Calculations on P4/mmm MnGa(001) on top of Fd$\bar{3}$m Ti$_2$C(100) with r2SCAN+rVV10 yield a work of separation (WoS) of 3.07 J/m2 and a shortest distance across the interface of 2.05 Å.

With r2SCAN+rVV10, we obtain for P2$_1$/m HfTe$_3$(001) on top of R$\bar{3}$ CaPdF$_6$(01$\bar{1}$2) (remark: this method failed a lab check: work of separation) a work of separation (WoS) of 0.343 J/m2.

With r2SCAN+rVV10, we obtain for Pnma MoO$_3$(100) on top of Fm$\bar{3}$m BaF$_2$(111) a work of separation (WoS) of 0.255 J/m2, a shortest distance across the interface of 2.84 Å and an interface dipole barrier of 0.0247 eV.

Calculations on R$\bar{3}$m RbNdO$_2$(10$\bar{1}$4) on top of P$\bar{4}$m2 InGaP$_2$(112) [zincblende (110)] with r2SCAN+rVV10 yield a work of separation (WoS) of 0.604 J/m2, a shortest distance across the interface of 2.08 Å and an interface dipole barrier of -1.92 eV.

Calculations on Fm-3m Ir(111) on Fm-3m Pt(111) with r2SCAN+rVV10 yield a work of separation (WoS) of 5.09 J/m2, a shortest distance across the interface of 2.73 Å and a work function of Ir minus that of Pt of -0.275 eV.

With r2SCAN+rVV10, we obtain for C2/m NbSb2(20-1) on Ia-3 Gd2O3(110) (remark: this method failed a lab check: work of separation) a work of separation (WoS) of 0.775 J/m2.

Calculations on BaSnF6(11-20) (R-3) on a ZnPtF6(12-32) (R-3) substrate with r2SCAN+rVV10 yield a work of separation (WoS) of 0.560 J/m2, a shortest distance across the interface of 1.95 Å and an interface dipole barrier of -0.684 eV.

Calculations on Fm$\bar{3}$m Ag(111) on top of P$\bar{3}$c1 Mg$_4$Nb$_2$O$_9$(0001) with r2SCAN+rVV10 (remark: this method failed a lab check: work of separation) yield a work of separation (WoS) of 0.810 J/m2.